Calculated properties

DFT-PBEsol predicts that MgCu₂SiS₂Te₂ in C2, #5 has a cell volume per atom of 22.3 Å³ per atom.

DFT-PBEsol predicts that Mn₃Co in Pm3̄m, #221 (remark: doubtful) has a cell volume per atom of 10.2 Å³ per atom.

r2SCAN+D3(BJ) predicts that LuAgO₂ in P6₃/mmc, #194 has a cell volume per atom of 15.4 Å³ per atom.

DFT-HSE06 predicts that NiCoO₂ in R3̄m, #166 has a cell volume per atom of 9.4 Å³ per atom.